DFT results

tetragonal Hg2TeSe (space group P-4m2, tetragonal) by PET-OMAD-S (machine-learned potential) → mixing energy relative to HgTe and HgSe in the F-43m structure 9.088 meV atom⁻¹